{"formula": "thermal ALD of CoSi2 on Co/Si-terminated CoSi2(110) from Co(iPr-amd)2, then SiHCl3, then H2", "case": "doses: 10 Pa for 2 s then 100 Pa for 10 s then 100 Pa for 10 s, with 5 s purges, iPr-amd: N,N'-diisopropylacetamidinate", "xc": "a mean-field microkinetic model on optB88-vdW//rev-vdW-DF2 (worse than guessing on published processes)", "remark": "this model missed its lab check; the precursor already loosens a ligand as it lands; the model has no sink for the precursor's carbon, so any that stays limits growth; some by-products' volatility is assumed; no growth of CoSi2, with solid Si3N4 favoured; that may be false, as this functional puts deposition too far uphill", "net per-cycle Co growth at 100 °C [atoms/nm²]": 0.00, "net per-cycle Si growth at 100 °C [atoms/nm²]": -0.010, "net per-cycle Co growth at 200 °C [atoms/nm²]": 0.00, "net per-cycle Si growth at 200 °C [atoms/nm²]": 0.00}